Calculated properties

We ran r2SCAN meta-GGA on an O atom (bonded to 1 Ga and 3 Zn; 3.29 Å from the defect) at interstitial H (charge -1; as H on metal; nearest metals Zn at 1.7 Å, In at 1.9 Å, Zn at 2.7 Å, In at 2.9 Å and Ga at 3.3 Å) in glassy InGaZnO₄ (remark: not checked against measurements; a learned potential made the glass; usually not the lowest form at this charge; includes a lasting rearrangement of the glass; without the cell's charged background, about 0.2 eV higher per unit of positive charge; with the core hole its sign may differ) and found that its initial-state O 1s binding-energy shift (relative to its element's mean in the defect-free film) is 0.73 eV and its initial-state O 1s binding-energy shift (relative to the same atom without the defect) is -0.26 eV.